Calculations on WMoN$_2$ in P3m1 with WC yield an electronic density of states near the Fermi level (within about 0.4 eV) of 0.656 states/eV per atom.
With DFT-r2SCAN, we obtain for a neutral vacancy on the Si sublattice (next to 6 Hf and 2 Si) in C49 hafnium disilicide in Cmcm (30-atom simulation cell) an electronic density of states near the Fermi level (within about 0.4 eV) of 0.220 states/eV per atom.
Calculations on In$_2$GaTe$_2$Se in P3m1 with DFT-PBEsol yield an electronic density of states near the Fermi level (within about 0.4 eV) of 0.404 states/eV per atom.
With DFT-PBE, we obtain for Zr$_2$CoNiSi$_4$ in Pm an electronic density of states near the Fermi level (within about 0.4 eV) of 0.400 states/eV per atom.
With DFT-PBEsol, we obtain for a neutral N interstitial in PdPtTe2 in P-3m1 (36-atom cell) an electronic density of states near the Fermi level (within about 0.4 eV) of 0.521 states/eV per atom.
With DFT-PBEsol, we obtain for a neutral vacancy on the Sn sublattice (site 1 of 3) in Au$_5$CuSn$_6$ in P-3m1 (36-atom simulation cell) an electronic density of states near the Fermi level (within about 0.4 eV) of 0.360 states/eV per atom.
Calculations on P replacing S (site 1 of 3) in NbMoS$_3$Se in P3m1 (1 out of 12) with DFT (LDA) (remark: doubtful: the cells may differ in a second way, such as a distortion that only some of them made, so their differences needn't come from the stated change) yield an electronic density of states near the Fermi level (within about 0.4 eV) of 0.435 states/eV per atom.
Calculations on a substitutional In dopant in γ-nickel (12.5% In doping) with WC yield an electronic density of states near the Fermi level (within about 0.4 eV) of 1.282 states/eV per atom, a spin polarisation near the Fermi level of -38.47 % and a maximum site-projected spin moment of 0.443 μB.